Task: estimate the DFT (LDA) result for (Zn, Ge)-codoped AlN in the rocksalt structure (25% and 25% of cation sites, respectively) (stress-free, one quasi-random Al24Zn12Ge12N48 cell) (remark: the same calculation in HSE06 missed its lab check).
Answer: computed energy gap (counting any defect levels) 1.2 eV

Q: What does DFT-r2SCAN give for the polar Pca2₁ phase of ZrO2 with 6.25 cat.% Sn (clamped to the polar phase's (001) plane at +2% biaxial strain, in its own lowest orientation, one quasi-random Zr30Sn2O64 cell) (remark: not checked against measurements)?
A: The computed energy gap (counting any defect levels) is 4.3 eV.

Task: estimate the HSE06 on r2SCAN+rVV10 geometries result for La-doped zinc-blende ZnO (12.5% of cation sites) with 6.25% compensating cation vacancies (stress-free, one quasi-random Zn39La6O48 cell) (remark: this method missed its lab check).
Answer: computed energy gap (counting any defect levels) 2.9 eV

Task: estimate the HSE06 on r2SCAN+rVV10 geometries result for barium-doped Hf0.5Zr0.5O2 in the polar Pca2_1 phase, Ba on 3.12% of cation sites with compensating V_O on 1.56% of O sites (clamped to the polar phase's (001) plane at -3% biaxial strain, in its own lowest orientation, one quasi-random Zr16Hf15BaO63 cell) (remark: not checked against measurements).
Answer: computed energy gap (counting any defect levels) 5.5 eV